Simulation summary

crystal, space group, method, direction-averaged hole mass mh (harmonic mean) [m0], VRH shear modulus G [GPa], aggregate Young's modulus Y (VRH) [GPa], C11 [GPa], C12 [GPa]
InGa5P5As, P3m1, PBEsol, 0.219, 46.29, 115.9, 146.5, 46.38